{"formula": "C15b Laves phase MgCu4Sn", "xc": "PBEsol with spin–orbit coupling", "plasma energy ħω_p [eV]": 4.3, "square root of the mean-square Fermi velocity [×10⁶ m/s]": 0.81, "Fermi-level density of states g(E_F) summed over spin [per eV per atom]": 0.15, "λ_ep": 0.14, "electron–phonon transport coupling constant λ_tr": 0.15, "median phonon energy weighted by α_tr²F(ω)/ω [meV]": 12}
{"formula": "CrB-type strontium monogermanide", "sg": "Cmcm", "xc": "r2SCAN", "ħω_p,a [eV]": 2.5, "Drude plasma frequency along b [eV]": 1.5, "ω_p (E ∥ c) [eV]": 3.4}